r2SCANh run on HfZrO4 (space group #4), cell parameters taken from ZrTiO4 finished: calculated smallest direct gap = 5.603 eV
HSEsol run on Sn4PbGeTe6 (space group C2/m) finished: calculated smallest direct gap = 0.418 eV
DFT (LDA) run on TiSc2PbO6 (space group #155), external pressure of 6 GPa finished: calculated smallest direct gap = 1.659 eV
DFT-PBEsol run on Hf3SrBa2O9 (space group #123) finished: calculated smallest direct gap = 3.763 eV
WC run on BiNaRb2Cl6 (space group #123) finished: calculated smallest direct gap = 1.548 eV
MS2 run on AuYK2Cl6 (space group #225) finished: calculated smallest direct gap = 2.745 eV
DFT-PBE run on SnTiSr2O6 (space group #127) finished: calculated smallest direct gap = 1.965 eV
DFT (LDA) run on ReO3-type WO3, uniaxial strain ε = -2% along [001] finished: calculated smallest direct gap = 1.564 eV; vs lab value: unstrained WO3 (P21/c): smallest direct gap 3.5 eV (direct optical gap, photoelectrochemical)
HSE06@PBE run on Ge2SeSO6 (space group #6) finished: calculated smallest direct gap = 3.978 eV
HSE06@PBE run on cubic PbCsBr3 (space group #221), strained +3.6% in shear between [001] and [110] finished: calculated smallest direct gap = 1.919 eV
DFT (LDA) run on TaGaPb2N4 (space group #99) finished: calculated smallest direct gap = 0.785 eV
DFT-r2SCAN run on Al2ScN3 (space group #186), strained +3.38% in shear between [1-100] and [11-20] finished: calculated smallest direct gap = 3.604 eV